DFT results

Q: What does DFT (PBEsol) give for Ca<sub>6</sub>PAsCl<sub>6</sub> (P4/mmm, No. 123)?
A: The frequency of the lowest Γ-point optical mode (negative values denote imaginary frequencies) is 58.48 1/cm.

Task: estimate the MS2 result for vanadium(V) oxide (V<sub>2</sub>O<sub>5</sub>) (I4/mmm, No. 139) (at 2.5 GPa).
Answer: near-Fermi-level density of states (DOS, window half-width ≈ 0.2 eV) 0.250 states/eV per atom

Q: What does PBE+D3(BJ) give for Hf4S5Te3 (Pm) (+1.5% uniaxial strain along [010])?
A: The lattice parameter along the a axis is 6.376 Å, the b-axis lattice constant is 3.758 Å, the unit-cell parameter c is 12.47 Å, the volumetric mass density is 6.995 g cm⁻³, the average nearest-neighbour interatomic distance is 2.613 Å and the minimum first-shell coordination distance d<sub>min</sub> of Hf is 2.514 Å.

Task: estimate the PBE+D3(BJ)+SOC result for cubic strontium fluoride (Fm-3m, No. 225) (+1% biaxial strain in the (110) plane).
Answer: ΔE vs. the undeformed cell 1.363 meV atom⁻¹ and mean in-plane normal stress in the tension-positive convention 1.310 GPa